DFT results

crystal, space group, case, functional, remark, result, experiment
CsZn4P3, P4/mmm, "Ba substituting for Cs, 1 in 4", optB86b-vdW, -, theoretical gap between the highest occupied and lowest unoccupied levels 0.000 eV, -
Zr2Nb, "P4/nmm, tetragonal", -, optPBE-vdW, -, N(E) within ~0.2 eV of EF 1.485 states/eV per atom, -
Zr2Ti2NbN5, R3m, "neutral Zr vacancy (site 2 of 2), 40-atom cell", HSE06, "doubtful: the cells may differ in a second way, such as a distortion that only some of them made, so their differences needn't come from the stated change", N(E) within ~0.4 eV of EF 0.273 states/eV per atom, -
CaRh2GaGe, "I4mm, tetragonal", "Zn dopant on a Ga site, 1 in 5", PBEsol, -, substitution energy 0.89 eV, -
Ca2BN2F(001), "Pnma, orthorhombic", 14.9 Å film, PBEsol, -, IP 4.63 eV, -
Nb14VSn, "P4/mmm, tetragonal", "neutral Nb-site vacancy (site 1 of 5), 32-atom cell", HSE06, -, N(E) within ~0.4 eV of EF 0.913 states/eV per atom, -
RbTlS2O8, "R32, rhombohedral", "Se dopant on a S site, 1 in 8", HSE06, -, theoretical largest energy gap near the Fermi level 3.788 eV; theoretical gap between the highest occupied and lowest unoccupied levels 3.788 eV, -
In4Ga4As3Sb5, P1, "neutral Sb-on-Ga antisite (site 4 of 4), 32-atom cell, from the pure elements", MACE-MPA-0 (machine-learned potential), -, formation energy E_f 1.09 eV, -
CaTlBr3, "P2_1/m, monoclinic", -, r2SCAN, -, theoretical Eg (direct) 4.245 eV, -
YZrP2, "R-3m, rhombohedral", -, PET-OMat-S (machine-learned potential), -, bulk modulus B0 104 GPa, -
Rb3TaS2Se2, "Fmm2, orthorhombic", -, r2SCAN, -, average volume per atom 34.8 Å³ per atom, -
Ba2AuO4, I4/mmm, "(001) surface, 6.4 Å film", HSE06, doubtful, electron work function 3.17 eV, -
Fe4Ir, I4/m, -, HSE06, -, net magnetic moment μ 2.48 μB/atom, -
LiOsF6, "R-3, rhombohedral", -, HSE06, doubtful, theoretical largest energy gap near the Fermi level 3.548 eV, -
Ru3PdAl4, "Pmmm, orthorhombic", "neutral Ru-on-Al antisite (next to 6 Al and 8 Ru), 32-atom cell, from the pure elements", r2SCAN+D3(BJ), -, formation energy E_f 2.84 eV, -
trimanganese dinitride, "P4/mmm, tetragonal", "Cu dopant on a Mn site (5-fold site), 1 in 24", PBEsol, -, N(E) within ~0.4 eV of EF 0.625 states/eV per atom; spin polarization P close to the Fermi level 5.18 %; total spin moment per cell 2.787 μ_B; maximum site-projected spin moment 2.695 μ_B, -
rocksalt argentous fluoride(001), "Fm-3m, cubic", 7.3 Å film, PBEsol, -, theoretical energy gap 0.00 eV, bulk AgF (Fm-3m): band gap 2.8 eV
Co2Ni4Cu3Pt, "C2, monoclinic", -, EAM (force field), -, bulk modulus B0 174 GPa, -
BaAg2SiSTe3, P1, "Sb substituting for S, 1 in 4", HSE06, doubtful: it includes the strain energy of another functional's geometry, substitution energy 2.38 eV, -
ordered Ta0.5Nb1.5S5, "P1, triclinic", -, r2SCAN, -, average volume per atom 22.5 Å³ per atom, -
MgCd4O5, I4/m, "(001) surface, 4.6 Å film", r2SCAN, -, CBM depth below vacuum 4.11 eV, -
YScCS, "P6_3mc, hexagonal", "Si dopant on a C site, 1 in 8", HSE06, -, substitution energy 1.50 eV, -
CaAu2Si2(100), "I4/mmm, tetragonal", 6.5 Å film, PBEsol+D3(BJ), -, electron work function 4.14 eV, -
PtPd2Ni5Si4, "Pm, monoclinic", -, SOGGA11, -, N(E) within ~0.4 eV of EF 0.287 states/eV per atom, -